Calculated properties

BEEF-vdW on rev-vdW-DF2 geometries gives an ordered monolayer of the carboxylic acid C11H5F17O2 (R-COOH → RCOO* + ½ H2, R = 1H,1H,2H,2H-perfluorodecyl) on bare θ-TaN(0001), ending in Ta (3.36 molecules per nm², 1 per cell) (remark: not checked against measurements) a surface work function prior to functionalisation of 5.25 eV.
optB88-vdW on rev-vdW-DF2 geometries predicts that an ordered monolayer of the alcohol C18H38O (R-OH → RO* + ½ H2, R = octadecyl) on pristine Pt(111) (grafting density 4.28 molecules/nm², 2 per simulation cell) (remark: not checked against measurements; noisy by about 0.05 eV) has a surface work function prior to functionalisation of 6.00 eV.
optB88-vdW on rev-vdW-DF2 geometries predicts that an ordered monolayer of the carboxylic acid C13H23F3O2 (R-COOH → RCOO* + ½ H2, R = 12,12,12-trifluorododecyl) on pristine Ta(110) (grafting density 3.26 molecules/nm², 1 per simulation cell) (remark: not checked against measurements; noisy by about 0.05 eV) has a surface work function prior to functionalisation of 4.98 eV.
optB88-vdW on rev-vdW-DF2 geometries predicts that an ordered monolayer of the alkyne C6H10 (R-C≡CH → RCC* + ½ H2, R = butyl) on clean RuAl(110) surface (grafting density 5.32 molecules/nm², 2 per simulation cell) (remark: not checked against measurements; r2SCAN+rVV10's magnetism here may be an artefact; noisy by about 0.05 eV) has a surface work function prior to functionalisation of 4.91 eV.